First-principles data

[optB88-vdW] Zr3TiC2Sn2 (P3m1): volume = 17.4 Å³ per atom
[revTPSS] La₃SnN₂ (I4/mmm, no. 139) (remark: doubtful: it includes the strain energy of another functional's geometry): formation energy = -1.12 eV per atom
[MACE-MPA-0 (machine-learned potential)] Mo₂Co₃Si₄ (Imm2, no. 44): formation energy = -0.26 eV per atom
[SCAN] Mg₄CuGa (I422, no. 97), at 2 GPa: density of states within about 0.2 eV of the Fermi level = 0.340 states/eV per atom
[DFT-r2SCAN] Fe5Ge2 (C2/m), no spin: density of states within about 0.2 eV of the Fermi level = 1.190 states/eV per atom, energy relative to the ferromagnetic start = 736.3 meV per Fe atom
[LDA+U] ordered Mg₀.₅Zn₀.₅O (P3m1, no. 156), +3% uniaxial strain along [11-20], other dimensions held: energy relative to the unstrained cell = 6.062 meV/atom, uniaxial stress, positive in tension = 6.417 GPa
[SOGGA] Cu₃SbS₄ (P4̄3m, no. 215), -3% biaxial strain in the (110) plane, other dimensions held: density of states within about 0.2 eV of the Fermi level = 0.261 states/eV per atom
[mTASK] Ba₂GaTaO₆ (Fm3̄m, no. 225) (remark: doubtful): electron effective mass = 1.32 electron masses
[HISS] TaRuFeAl (F4̄3m, no. 216): electron effective mass = 0.25 electron masses
[TM] As₁₀Te₃ (R3̄m, no. 166): density of states within about 0.4 eV of the Fermi level = 0.176 states/eV per atom
[r²SCAN+SOC] Sr₂Au₂Bi (Cmmm, no. 65): density of states within about 0.2 eV of the Fermi level = 0.288 states/eV per atom
[DFT-HSE06] AuGeSb (F4̄3m, no. 216), +2% uniaxial strain along [110]: density of states within about 0.2 eV of the Fermi level = 0.194 states/eV per atom, mean Fermi velocity = 9.039 10⁵ m/s
[DFT-PBEsol] YRu₃AlSn (P6/mmm, no. 191): formation energy = -0.22 eV per atom
[HSE06+D3] C2H5NO2 (P21), at 4 GPa: theoretical smallest direct gap = 7.077 eV, enthalpy relative to the P31 structure = -1.32 meV/atom
[DFT-r2SCAN] WRh (Pmma, no. 51): elastic Debye temperature = 426.9 K
[DFT-PBEsol] OsTlBr₆ (R3̄m, no. 166), -0.75% uniaxial strain along [11-20]: magnetic moment = 0.00 μB per atom